Crystal	Space group	Case	Method	Calculated band gap [eV]
Mo2WNbSe8	Imm2	-0.75% biaxial strain parallel to (010)	PBE+D3(BJ)	0.00